Calculated properties

V2FePt3 (Cmmm)
functional: r²SCAN
density of states at the Fermi level with spin-orbit coupling: 0.62 per eV per atom
spin-orbit-corrected cohesive energy E_coh: 5.44 eV/atom

InPt2Ba3 (P21/c)
functional: r²SCAN
density of states at the Fermi level with spin-orbit coupling: 0.54 per eV per atom